Simulation summary

HISS predicts that oxygen vacancy in amorphous InGaZnO4 (cooling rate 270 K/ps) (168-atom sample no. 8, Fermi level at the conduction band minimum, against ½O2) (remark: a learned potential made the glass; not checked against measurements) has a formation energy at the most stable site (charge +2) of 3.28 eV.
HSE06 (relaxed in HSE06) gives amorphous indium aluminum zinc oxide (In:Al:Zn = 3:1:2 in atomic ratio) with interstitial hydrogen (154-atom sample no. 4, Fermi level at the conduction band minimum, against ½H2) (remark: a learned potential made the glass; not checked against measurements) a formation energy at the most stable site (charge +1) of -1.17 eV and a formation energy at the most stable site (charge -1, counting only the hydride at -1) of 0.81 eV.